Calculations on a surface Hf atom (bonded to 4 F and O, and to C of the adsorbate; 0.2 Å below the adsorbate-free surface's top heavy atom) beside reacted InMe3 (split into C2H6In (on F) and CH3 (on Hf)) on fluorinated monoclinic HfO2(-111), with 18.3 F per nm² (coverage 0.76 per nm²) with HSE06 ΔSCF on r²SCAN+rVV10 geometries (remark: its lab check passed, but had no case like this; the surface is metastable, as it has a lower form; other products may be lower; less sure for a transition metal in a compound) yield a Hf 4f7/2 relative binding energy (substrate line set to zero) of 0.57 eV.